Q: What does r2SCAN+rVV10 with HSE06 band edges give for I-42d AgInSe2(101) on P-4m2 HgCdTe2(100) [zincblende (110)]?
A: The E$_v$(film) - E$_v$(substrate) is -0.46 eV and the E$_c$(film) - E$_c$(substrate) is -0.01 eV.

Task: estimate the r2SCAN with HSE06 band edges result for ScNiGa$_2$/BAs(001) (remark: this method failed its lab check).
Answer: n-type barrier height 1.01 eV and p-type barrier height 0.75 eV

Task: estimate the r2SCAN+rVV10 with HSE06 band edges result for orthorhombic AlInN$_2$(010) [wurtzite (10-10)] covered by zircon-type NbBO$_4$(100).
Answer: E$_v$(film) - E$_v$(substrate) -1.64 eV and E$_c$(film) - E$_c$(substrate) 0.15 eV

Q: What does r2SCAN+rVV10 give for tetragonal Zr$_2$Ni(110) on hexagonal BN(0001)?
A: The minimum interfacial distance is 2.42 Å and the interfacial dipole shift is 0.65 eV.

Q: What does DFT-r2SCAN give for ZrOs/diamond(110)?
A: The interface energy E$_{int}$ is 3.50 J/m².

Q: What does HSE06 + SOC give for In0.125Ga0.875N/In0.0625Al0.3125Ga0.625N on GaN(10−10)?
A: The E$_c$(second layer) - E$_c$(first layer) is 0.443 eV, the theoretical bandgap of the first layer is 2.769 eV and the theoretical bandgap of the second layer is 3.431 eV.

Task: estimate the r2SCAN+rVV10 with HSE06 band edges result for a vertical arsenene/ZrNI heterostructure of monolayers (remark: this method failed a lab check: barrier for holes).
Answer: E$_v$(bottom layer) - E$_v$(top layer) 0.252 eV

Q: What does r2SCAN+rVV10 give for cubic RuAl(100) on tetragonal Pt$_2$Si(100)?
A: The interfacial work of separation is 4.15 J/m², the minimum interfacial distance is 2.29 Å and the contact potential is -0.73 eV.

Task: estimate the r2SCAN+rVV10 result for cubic CdSe(110) on orthorhombic MgB$_4$(101).
Answer: interfacial work of separation 1.50 J/m², minimum interfacial distance 2.07 Å and interfacial dipole shift 1.35 eV

Q: What does r2SCAN+rVV10 give for Ir(111) on ScPO4(100) (zircon structure) (remark: this method failed a lab check: a work of adhesion's change between two substrates)?
A: The interfacial work of separation is 0.68 J/m², the work of adhesion (capped at twice the metal surface energy) is 0.68 J/m² and the contact angle is 140 degrees.

Task: estimate the r2SCAN+rVV10 with HSE06 band edges result for orthorhombic SrGa$_2$Te$_4$(010) covered by zircon-type ZrSiO$_4$(100).
Answer: E$_v$(film) - E$_v$(substrate) -4.10 eV and E$_c$(film) - E$_c$(substrate) 1.54 eV

Task: estimate the r2SCAN with HSE06 band edges result for α-FeSi2 on diamond(110) (remark: this method failed its lab check).
Answer: n-type barrier height 4.37 eV and p-type barrier height 0.92 eV

Q: What does r2SCAN+rVV10 give for chalcopyrite CuAlTe$_2$(001) on anti-K2NiF4-type Ca$_4$P$_2$O(101)?
A: The interfacial work of separation is 0.63 J/m², the minimum interfacial distance is 2.53 Å and the interfacial dipole shift is 1.98 eV.

Task: estimate the r2SCAN+rVV10 with HSE06 band edges result for t-HfO$_2$(101) covered by rhombohedral NiBr$_2$(0001).
Answer: E$_v$(film) - E$_v$(substrate) 0.71 eV and E$_c$(film) - E$_c$(substrate) -2.31 eV

Task: estimate the r2SCAN with HSE06 band edges result for ZrO$_2$ with a crystalline ScTaC$_2$ overlayer, interfacial oxygen 7 nm⁻² (remark: a learned potential made the glass; doubtful).
Answer: p-type barrier height 4.202 eV

Task: estimate the r2SCAN+rVV10 result for the Cu(001)/Ta$_2$O$_5$(110) interface (remark: this method failed a lab check: a work of adhesion's change between two substrates).
Answer: interfacial work of separation 1.14 J/m², work of adhesion (capped at twice the metal surface energy) 1.14 J/m² and contact angle 116 degrees

Q: What does r2SCAN+rVV10 give for Sr(111) on Al-ended Ti3AlC2(0001) (312 MAX structure)?
A: The interfacial work of separation is 1.51 J/m², the work of adhesion (capped at twice the metal surface energy) is 0.86 J/m², the contact angle is 0 degrees and the interfacial separation is 2.67 Å.

Q: What does DFT-r2SCAN give for the C-on-As substitutional defect at the interface of In$_{0.25}$Ga$_{0.75}$As on (001)-oriented GaAs (2D concentration of 1.56×10¹⁴ atoms per cm²)?
A: The interface segregation energy with respect to a bulk-like site in GaAs is -0.10 eV, the interface segregation energy with respect to a bulk-like site in In$_{0.25}$Ga$_{0.75}$As is 0.02 eV and the energy of partitioning from GaAs into In$_{0.25}$Ga$_{0.75}$As is -0.12 eV.

Task: estimate the r2SCAN+rVV10 with HSE06 band edges result for P41212 Ti5Si4(100) on P-3m1 La2O2S(0001) (remark: this method failed a lab check: a barrier's change between two metals on one substrate).
Answer: n-type barrier height 0.79 eV and p-type barrier height 3.30 eV

Q: What does r2SCAN with HSE06 band edges give for Yb/3C-SiC(110) (remark: this method failed its lab check)?
A: The n-type barrier height is 0.67 eV and the p-type barrier height is 1.55 eV.

Q: What does dielectric-dependent PBE0 give for a Hf$_{0.8}$Al$_{0.2}$O$_{1.9}$ gate dielectric on GaSb (remark: a learned potential made the glass; this method failed its lab check)?
A: The theoretical E$_g$ of the dielectric is 6.390 eV.

Q: What does r2SCAN+rVV10 with HSE06 band edges give for cubic AlAs(111)A covered by rhombohedral Al$_2$O$_3$(0001)?
A: The E$_v$(film) - E$_v$(substrate) is -3.50 eV and the E$_c$(film) - E$_c$(substrate) is 2.72 eV.

Q: What does r2SCAN with HSE06 band edges give for TaB$_2$/In$_2$AsP(001) (remark: this method failed a lab check: a barrier's change between two contacts on one III–V crystal; this method failed a lab check: a barrier's change between two nitrides or other such compounds on Si or Ge)?
A: The n-type barrier height is -0.08 eV and the p-type barrier height is 0.83 eV.

Task: estimate the dielectric-dependent PBE0 result for amorphous B0.5La0.5O0.91N0.39 on GaN (remark: a learned potential made the glass).
Answer: theoretical E$_g$ of the dielectric 5.167 eV